Simulation summary

[CHGNet 0.3.0 (machine-learned potential)] Ba1 Fe2 O8 P2 (P-1), (100)-oriented surface, 8.1 Å thin film (remark: doubtful): γ_surf = 0.29 J/m2
[r2SCAN meta-GGA] Li2 Pt1 (P6/mmm), (11-20)-oriented surface, 10.4 Å thin film: work function Φ = 3.52 eV
[DFT (PBE)] HfMoN2 (P-6m2), (11-20) surface, 8.8 Å film: work function Φ = 3.61 eV
[vdW-DF] BaPbTiSnO6 (Imm2) (remark: doubtful): orientationally averaged effective hole mass (harmonic average) = 1.518 m_e
[DFT-LDA] B4 Sc1 Ta1 (Pmmm), neutral vacancy on the Sc sublattice (VSc), supercell of 24 atoms: mean density of states in a window of roughly ±0.4 eV centred on EF = 0.174 states/eV per atom
[PBE+D3(BJ)] Ge1 S4 Se4 Sn3 (P3m1), atomically thin sheet, layer count 2: mean NN distance = 2.564 Å, vertical distance between the top and bottom atoms = 9.013 Å, average interlayer spacing = 5.906 Å
[DFT-LDA] B1 Ni1 (Cmcm), (001)-oriented surface, 8.9 Å thin film: mean density of states in a window of roughly ±0.2 eV centred on EF = 0.319 states/eV per atom
[r2SCAN+D3(BJ)-ATM] Mg4 O7 Zn3 (C2/m), (100)-oriented surface, 9.5 Å thin film: γ_surf = 1.64 J/m2
[r2SCAN+D3(BJ)] hexagonal GaS, atomically thin sheet, layer count 3: orientationally averaged effective hole mass (harmonic average) = 5.060 m_e
[DFT-LDA] rock-salt InSe: bulk elastic modulus = 66 GPa [experimental value: bulk modulus = 51.2 GPa (rock-salt, high-pressure phase, extrapolated to zero pressure, powder XRD)]
[DFT (PBEsol)] GaAlO3 (Cc), N substituting for O (next to 1 Al and 2 Ga), 1 in 24: a = 9.827 Å, lattice parameter b = 5.650 Å, c = 5.033 Å, average distance from the dopant site to its 3 nearest neighbors = 1.891 Å, ΔV_atom/V_atom = 0.864 %
[DFT (PBE)] CsRbSnBr3I3 (C2) (remark: doubtful): orientationally averaged effective hole mass (harmonic average) = 0.662 m_e
[r2SCAN meta-GGA] Al3 Pt2 (P-3m1), neutral Pt on the Al site (PtAl) (6-fold site), 45-atom supercell at -0.8% equibiaxial strain parallel to (0001), Al-rich growth conditions (remark: doubtful: it includes the strain energy of another functional's geometry): defect formation enthalpy ΔHf = 4.87 eV
[PW91] Na2Sb2Te3Se (Pm): me* = 0.15 m_e
[RPBE] Ge2N2O (Cmc21), (010) surface, 11.7 Å film: ionization potential (IP) = 6.41 eV
[DFT (PBEsol)] Al2 As5 Ga2 In1 (Cm), Sn-on-Ga substitution (SnGa) (site 1 of 2), substituted fraction x = 1/6: a = 7.121 Å, lattice parameter b = 4.100 Å, c = 16.84 Å, average distance from the dopant site to its 4 nearest neighbors = 2.658 Å, ΔV_atom/V_atom = 2.153 %
[DFT (PBEsol)] ordered In0.25Al0.75As (Cm), (010)-oriented surface, 6.1 Å thin film: mean NN distance = 2.460 Å, film thickness t from the outermost nuclear positions = 4.708 Å, minimum nearest-neighbour distance = 2.411 Å
[MACE-MPA-0 (machine-learned potential)] Co3Ni (P4/mmm), (110) surface, 5.2 Å film: γ_surf = 2.57 J/m2
[PBE+D3(BJ)] Bi1 I2 La1 O2 (P4mm): volume per atom = 25.1 A^3/atom
[MS2] Ga3 Hf5 (P63/mcm), neutral vacancy on the Hf sublattice (VHf) (8-fold site), supercell of 32 atoms (remark: doubtful: the average over energy may be far from the value at the Fermi level itself, and can even change the other way): mean density of states in a window of roughly ±0.4 eV centred on EF = 0.763 states/eV per atom
[PET-OMat-S (machine-learned potential)] CoNi2Cu2 (I4/mmm), (110) surface, 3.5 Å film: γ_surf = 2.02 J/m2
[DFT (PBE)] Cd1 Mn1 Se2 (C2/m): largest single-site spin moment (m_max) = 4.562 μB
[r2SCAN meta-GGA] alpha-Si3N4, C-on-N substitution (CN) (site 2 of 4), substituted fraction x = 1/16 (remark: doubtful: the moment doesn't fit the electron count, so bands are partly filled on this k-mesh): total spin magnetic moment of the cell = 0.501 μB, largest single-site spin moment (m_max) = 0.210 μB
[r2SCAN meta-GGA] Bi1 Ni2 Sb1 Y2 (R3m): orientationally averaged effective hole mass (harmonic average) = 0.195 m_e
[DFT (PBEsol)] orthorhombic NiGe (Pnma), (010)-oriented surface, 5.1 Å thin film: mean NN distance = 2.304 Å, film thickness t from the outermost nuclear positions = 3.317 Å, minimum nearest-neighbour distance = 2.300 Å
[PET-OMAD-S+D3(BJ) (machine-learned potential)] 2H-WSSe, atomically thin sheet, layer count 2: cleavage energy Ecl = 0.98 J/m2
[PET-OMAD-S (machine-learned potential)] ordered Si0.5Ge0.5 (R-3m), (11-20)-oriented surface, film thickness: 5.9 Å, termination: H: surface energy γ relative to the bulk crystal and gas-phase H2 = 0.214 J/m2
[DFT-LDA] Ge1 Si4 Sn1 (Imm2), (010)-oriented surface, film thickness: 4.0 Å, termination: H (remark: doubtful: it includes the strain energy of another functional's geometry): surface energy γ relative to the bulk crystal and gas-phase H2 = 0.161 J/m2
[DFT (PBEsol)] zinc-blende InAs: bulk elastic modulus = 56 GPa [experimental value: bulk modulus = 58 GPa (300 K)]
[DFT (PBEsol)] monoclinic HfO2 (P21/c), N-on-O substitution (NO) (3-fold site), 6.25% N substitution (remark: doubtful): largest single-site spin moment (m_max) = 0.476 μB
[r2SCAN meta-GGA] ordered Sn0.25Si0.75 (P3m1): calculated band gap = 0.15 eV
[WC] NbMo (Cmmm): mean density of states in a window of roughly ±0.2 eV centred on EF = 0.639 states/eV per atom, average vF = 7.498 10⁵ m/s